Calculations on the reaction GeH4(g) + Cl* → GeH3* + HCl(g) (exchange with a surface group; the two bonds swap partners) at a surface Ge atom on chlorine-covered germanium (001) 2×1 surface (lateral cell area of 2.56 nm²) with r²SCAN+rVV10 yield a length of the newly formed Ge-Ge bond in the product of 2.43 Å.